Computed values

Within harmonic transition-state theory on optB88-vdW//rev-vdW-DF2, the reaction MoH2Cp2* + O* → MoH2(Cp)* + cyclo[CH(O)CHCHCHCH]* on Mo(111) (remark: the same calculation in rev-vdW-DF2 missed its lab check on barriers; an adsorbate's ring lies on the surface, and has nearly left its metal; the barrier may be far too high, as the path may not begin at the reactant's lowest pose; DFT didn't follow the whole path) is found to have a log10 of the forward rate coefficient in s⁻¹ per surface site at 200 °C, for unit coverages of the reactants of -9.5, a log10 of the forward rate coefficient in s⁻¹ per surface site at 300 °C, for unit coverages of the reactants of -5.5 and a log10 of the forward rate coefficient in s⁻¹ per surface site at 400 °C, for unit coverages of the reactants of -2.7.
Within optB88-vdW//rev-vdW-DF2, the reaction N2H4* → 2 NH2* on Ru(10-15) precovered with 2.2 tmm per nm² (1.35 nm² cell, tmm: trimethylenemethane) (remark: the same calculation in rev-vdW-DF2 missed its lab check on clean surfaces' barriers; the layer rearranges into a lower form than its reference; the layer has a lower arrangement that the search missed; counts from the reactant's rearranged layer; the search may have missed a lower arrangement of the layer) is found to have an energy barrier for the surface reaction from the adsorbed initial state of 0.46 eV.
The reaction N-H* + Cu(acac)2 → N-Cu(acac)* + Hacac (first ligand exchange) on β-Si₃N₄ (0001) surface with NH₂ and NH densities of 6.0 and 6.0 nm⁻², respectively (1.50 nm² slab cell) was studied in ωB97M-V//r2SCAN+rVV10 (remark: r2SCAN+rVV10 missed its lab check on barriers; a higher saddle may lie on the way; the saddle covers only a later part of the step; the saddle covers only part of the step), where its reverse activation energy from the adsorbed products equals -0.03 eV.
Substitutional Ru on the Al site (Ru_Al) in w-aluminum nitride (charge state -2, 3 unpaired electrons) was studied in DFT-HSE06, where its d(Ru–N) to the closest N atom equals 2.15 Å, its Ru–N stretching force constant for the nearest N atom equals 6.0 eV/Å², its interatomic distance r between Ru and its 2nd–4th closest N atoms equals 2.20 Å and its k_stretch(Ru–N) for the 2nd–4th closest N atoms to Ru equals 5.7 eV/Å².
a Si vacancy near the interface of HfO₂/SiO₂ on Si (001) (1.7 Å deep on the Si side of interface 1, upper Si(001)/SiO₂, 4-fold Si-bonded site, Fermi level at the valence-band maximum of Si, relative to Si) was studied in DFT-r2SCAN (remark: one site in one model; includes a wider rearrangement of the stack; not checked against measurements), where its defect formation energy E_f for q = 0 equals 3.39 eV and its defect formation energy E_f for q = -1 equals 3.78 eV.
Mn migration by the vacancy mechanism in V2AlC in P63/mmc (on Al's site, paired with a vacancy of Al) was studied in RPBE on r2SCAN geometries (remark: the same calculation in r2SCAN missed its lab check; diffusion in real samples may be far faster), where its diffusion activation energy at the equilibrium vacancy concentration, bulk Al reference equals 3.59 eV.
Within r2SCAN+rVV10, a C atom (bonded to O and Co, and to O of the surface) of intact adsorbed CoCp(CO)2 on bare monoclinic HfO2(-111) (coverage 0.76 per nm²) is found to have a carbon–oxygen bond length of 1.29 Å, a carbon–cobalt bond length of 1.85 Å, an interatomic distance of the C-O bond (adsorbate to substrate) of 1.34 Å and a perpendicular height above the outermost heavy atom of the adsorbate-free substrate of 1.1 Å.
The removal of one surface atom as TiF4(g) on initially clean anatase TiO₂(001) after substitution of 3.1 O atoms per nm², each by 2 F (lateral cell area of 1.28 nm²) was studied in HSE06//r2SCAN+rVV10 (remark: not checked against measurements; an upper bound; the starting surface has a lower form), where its removal energy at the easiest site found, with any ligands taken from the surface equals 4.29 eV.
An O atom (bonded to 1 Ga and 2 Zn; 3.89 Å from the defect) at an O vacancy holding two H (charge +2; as one H on metal and a hydroxyl; the missing O was bonded to 2 Ga and 1 Zn; nearest metals Ga at 1.9 Å, Ga at 1.9 Å, Ga at 3.5 Å, Zn at 3.8 Å and Ga at 3.8 Å) in amorphous ternary oxide containing gallium and zinc in a mole ratio of 1 to 1 was studied in DFT-r2SCAN (remark: not checked against measurements; a learned potential made the glass; includes a lasting rearrangement of the glass; without the cell's charged background, about 0.2 eV higher per unit of positive charge; with the core hole its sign may differ), where its O 1s binding energy shift without final-state effects, relative to the O average in the defect-free film equals -0.59 eV and its initial-state O 1s core-level shift (CLS) from the same atom's binding energy in the pristine structure equals 0.15 eV.
Within r2SCAN with semicore states, an O atom (bonded to 5 Zn at 2.01 to 2.20 Å) in amorphous ternary oxide containing indium and zinc in a mole ratio of 1 to 2 (pristine structure from quench run 3) (remark: such values missed their lab check; a learned potential made the glass) is found to have a ¹⁷O quadrupole coupling C_Q (eQV_zz/h) of 2.52 MHz.
a 6-atom Bi cluster on Ag(111) (lowest flat-lying form) was studied in r2SCAN+rVV10, where its r_min(Bi-Bi) within the cluster equals 3.02 Å, its d_min(Ag_surf) equals 2.86 Å, its Bader charge transfer from the cluster to the support (positive when the cluster loses electrons) equals 0.45 e, its Σm_Hirshfeld over the cluster atoms (spin only) equals 0.0 Bohr magnetons and its cluster–support adhesion energy, E_adh (gas-phase cluster fixed in the adsorbed geometry as reference, positive for binding) equals 8.70 eV.
The ligand transfer F* + Al(NMe2)3 → NMe2* + AlF(NMe2)2, which hands NMe2 to a top Li atom (originally bonded to 5 F) on LiF(100) (lateral cell area of 1.18 nm²) was studied in r2SCAN+rVV10 (remark: not checked against measurements; a surface atom is also pulled from its site), where its ΔE from separated reactants to adsorbed products, prior to desorption equals 0.70 eV.
Within r2SCAN+rVV10, a C atom (in C4H10Ga; bonded to 3 H and C; one of 2 alike) of reacted GaEt3 (split into C4H10Ga (on O) and C2H5 (on Zn)) on hydroxylated wurtzite ZnO(0001) surface with 5.6 OH per nm² in bridge sites (coverage 0.92 × 10¹⁴ cm⁻²) (remark: the slab has an unscreened polarization field; other products may be lower) is found to have a carbon–hydrogen bond length of 1.09 Å, a carbon–carbon bond length of 1.53 Å and a perpendicular height above the outermost heavy atom of the adsorbate-free substrate of 4.7 Å.
Si,Ce-codoped polar orthorhombic HfO₂ (Pca2₁) with 3.12% Si and 3.12% Ce on the cation sites (0 GPa, one Hf₃₀SiCeO₆₄ quasirandom supercell, spatially uniform +P to −P switching, cross-plane oxygen motion through Pbcm) was studied in r2SCAN+rVV10 (remark: this method missed its lab check; real films switch at far lower fields), where its forward-switching intrinsic E_c, from the steepest gradient of the energy–polarization path equals 18.2 MV/cm and its intrinsic coercive field from the maximum slope of the switching path, backward equals 19.0 MV/cm.
One Cl2 molecule in a-SiO₂ (normal density, bond-switching model) (most stable location in one simulation box, center-to-nearest-atom distance in undisturbed glass: 2.88 Å, shortest contact: Cl···O 3.10 Å) was studied in r2SCAN on r2SCAN+rVV10 geometries (remark: not checked against measurements; the glass is a bond-switching model), where its binding energy of the dissolved species in the host (free gas as zero, negative if bound) equals -0.08 eV.
Within DFT-r2SCAN, an O atom (bonded to 2 In and 2 Ga; 3.69 Å from the defect) at interstitial H (charge -1; as a hydroxyl; nearest metals Ga at 2.2 Å, Ga at 2.7 Å, Ga at 2.7 Å, Ga at 2.8 Å and In at 3.0 Å) in amorphous phase of In-Ga-Zn-O with 1:4:1 cation stoichiometry (remark: not checked against measurements; a learned potential made the glass; metals trap two of the electrons, and in HSE06 such forms are almost never as stable as charge +1; includes a lasting rearrangement of the glass; without the cell's charged background, about 0.2 eV higher per unit of positive charge; with the core hole its sign may differ) is found to have an O 1s binding energy shift without final-state effects, relative to the O average in the defect-free film of 0.74 eV and an initial-state O 1s core-level shift (CLS) from the same atom's binding energy in the pristine structure of 0.11 eV.
An In atom (bonded to 6 O at 2.09 to 2.27 Å) in amorphous In-Ga oxide (In:Ga = 2:1) (defect-free, quenched sample 4) was studied in LAK on r2SCAN geometries (remark: such values missed their lab check, which had only other elements; a learned potential made the glass), where its indium-115 quadrupolar coupling C_Q equals 213 MHz.
The etch step (*Ge)(*Si)(*SiCl)GeCl + Cl(g) → (*Ge)(*SiCl)GeCl2 + *Si• (Cl• breaking the Ge-Si back bond, from the Ge side) on Si0.5Ge0.5(100)-(2×1), with one Cl on each dimer atom (at a site where one Ge atom starts bonded to Cl at 2.16, Si at 2.41, Si at 2.47, Ge at 2.44 Å, 1.22 nm² cell) was studied in r2SCAN+rVV10 (remark: its electronic state is in doubt; one random arrangement of the alloy; other bonds change too; without the halogen atom's spin-orbit coupling), where its zero-point contribution to the reaction energy, referenced to the separated reactants and taken to the product equals 0.02 eV.
Within harmonic transition-state theory on rev-vdW-DF2, the reaction CHCCHCHCHC* → CHCHCHC* + CHC* on Ni/Si-terminated NiSi(010) (axes b < a < c) (remark: this method missed its lab check on barriers; the surface itself rearranges; a much lower path may exist) is found to have a log10(k_1/s⁻¹), forward step, T = 200 °C of -8.5, a log10(k_1/s⁻¹), forward step, T = 300 °C of -4.7, a log10(k_1/s⁻¹), forward step, T = 400 °C of -2.0 and a log10 of the reverse rate constant in s⁻¹ at 300 °C, per site at unit coverages of 0.1.
a vertical stack of monolayer HfS₂ (top) and polar monolayer CuInP₂Se₆ (bottom) (HfS₂(√3×√3)/polar layer(1×1), interlayer twist 30°, polar layer strained to commensurability, its Cu side at the interface, its dipole toward the interface) was studied in rev-vdW-DF2 (remark: not checked against measurements; rough, as the gap is nearly or fully closed), where its computed band gap equals 0.13 eV.
A C atom (in C2H5; bonded to 3 H and C, and to Ta of the surface) of reacted GaEt3 (split into C2H5Ga (on Ta), C2H5 (on Ta), C2H4 (on Ta) and H (on Ta)) on bare (110)-oriented tantalum surface (coverage 0.81 × 10¹⁴ cm⁻²) was studied in r2SCAN on r2SCAN+rVV10 geometries (remark: other products may be lower), where its ground-state QTAIM charge of C equals -0.04 e, its q_Bader(C) with the core hole (hole charge included) equals -1.11 e and its Bader electrons gained by the adsorbate upon core-hole creation (overestimates the charge transfer) equals 0.61.
the gas-phase dissociative ionization e⁻ + SbMe2(NHtBu) → SbMe(NHtBu)⁺ + CH3 + 2 e⁻ was studied in CCSD(T)//ωB97X-D3(BJ) (remark: not checked against measurements), where its thermodynamic threshold (T = 0 K) equals 8.75 eV.
Within rev-vdW-DF2, the surface dissociation step SiH₂F* + * → SiH₂* + F* on Co/Si-terminated CoSi₂(110) (remark: this method missed its lab check) is found to have an energy barrier for the surface reaction from the adsorbed initial state of 0.79 eV.
An O atom (bonded to 2 In and 1 Zn; 3.63 Å from the defect) at an O vacancy holding two H (charge 0; as two H on metals; the missing O was bonded to 3 In; nearest metals In at 2.0 Å, In at 2.3 Å, In at 2.5 Å, Zn at 2.9 Å and In at 3.4 Å) in amorphous ternary oxide containing indium and zinc in a mole ratio of 5 to 1 was studied in HSE06 on r2SCAN geometries (remark: such values missed their lab check; a learned potential made the glass), where its ¹⁷O quadrupole coupling C_Q (eQV_zz/h) equals 3.74 MHz.